Simulation summary

orthorhombic Cu₂VSe₂S₂ (space group Cmm2) by vdW-DF (remark: doubtful: it includes the strain energy of another functional's geometry) → energy relative to the composition-weighted average of Cu₂VS₄ and Cu₂VSe₄ in their P4̄2m forms -4.499 meV per atom